First-principles data

La1 O6 Y3 in R3̄
functional: PBEsol
hole conductivity effective mass (directional harmonic mean): 1.835 m0

Al1 Mg2 Na1 S4 in I4̄2m
functional: PBEsol
remark: doubtful
hole conductivity effective mass (directional harmonic mean): 1.735 m0

La2AlGaO6 in P21/c
functional: HISS
remark: doubtful
hole conductivity effective mass (directional harmonic mean): 1.425 m0

Ca8BiSbTe4Br2 in C222
functional: WC
hole conductivity effective mass (directional harmonic mean): 0.267 m0

F2 O6 P2 Ti1 in P3̄m1, 2D form, 2 layers thick
functional: r2SCAN+D3(BJ)
hole conductivity effective mass (directional harmonic mean): 1.300 m0

N3 Sc2 Y1 in Pmmn
functional: r2SCAN+SOC
hole conductivity effective mass (directional harmonic mean): 0.367 m0

KTlSe3 in Cmc21
functional: PBEsol
remark: doubtful: the gap is so narrow that the bands may be inverted
hole conductivity effective mass (directional harmonic mean): 0.651 m0

C1 Cu1 K1 Si1 in P4mm
functional: MS2
hole conductivity effective mass (directional harmonic mean): 0.835 m0

MgSn3O4 in C2/m
functional: MVS
hole conductivity effective mass (directional harmonic mean): 0.583 m0

Ca6 O1 S1 Si2 in C2/m
functional: mTASK
hole conductivity effective mass (directional harmonic mean): 0.357 m0

2H-MoSSe in P63mc
functional: r2SCAN+D3(BJ)
hole conductivity effective mass (directional harmonic mean): 0.799 m0

Cs1 K1 Te3 in Cmc2₁
functional: LDA
hole conductivity effective mass (directional harmonic mean): 1.494 m0